First-principles data

LAK predicts that Ba4BiOSb in I4mm, No. 107 has a calculated smallest direct gap of 0.875 eV.

rVV10 predicts that BiGa4Sb3 in I4mm, No. 107 has a formation energy of 0.03 eV per atom.

r2SCAN gives Pb2Se3Sr in P-3m1, No. 164 an electron effective mass of 0.21 electron masses.

HSE06 predicts that HfSiO4 in I41/a (on the lattice of HfGeO4) has a calculated smallest direct gap of 6.545 eV.

r2SCAN gives BaMgSiSn2 in I-4m2, No. 119 a lowest optical phonon at the zone centre (negative if imaginary) of 33.34 cm⁻¹.

HSE03 gives Ba2F2FeO2 in I4/mmm, No. 139 a magnetic moment of 0.57 μB per atom.

r2SCAN predicts that TaTiW2 in Imm2, No. 44 has a lowest optical phonon at the zone centre (negative if imaginary) of 132.3 cm⁻¹.

r2SCAN gives Br2ILi in P6_3/mmc, No. 194 (+2% uniaxial strain along [1-100], other dimensions held) (remark: without LO-TO splitting) a highest zone-center phonon of 251 cm⁻¹.

PBEsol gives Li2ZnSnTe4 in I-42m (remark: doubtful: two programs disagree under PBEsol) a lattice thermal conductivity along the c axis at 300 K of 2.236 W/(m K).

OFR2 predicts that TaWCu2 in Pm has a density of states within about 0.2 eV of the Fermi level of 0.502 states/eV per atom and a mean Fermi velocity of 4.269 10⁵ m/s.

HISS gives CoNb2Si2 in Immm, No. 71 a density of states within about 0.2 eV of the Fermi level of 0.403 states/eV per atom.

EAM (force field) predicts that AlCoCuTi in Pmmm, No. 47 (remark: doubtful: it relaxed to a cell whose proportions differ from the given one's by over 8%; without LO-TO splitting) has a highest zone-center phonon of 302 cm⁻¹.

r2SCAN predicts that NaLiAu2Pb2Te4 in P2 has a volume of 31.0 Å³ per atom.

PBEsol+D3(BJ) gives Au2BiCs4Sb in Amm2, No. 38 a formation energy of -0.44 eV per atom.

OFR2 predicts that tungsten mononitride in Pm-3m, No. 221 has a density of states within about 0.2 eV of the Fermi level of 0.281 states/eV per atom.

PBEsol gives Au5Pd in P4/mmm, No. 123 a calculated band gap of 0.00 eV.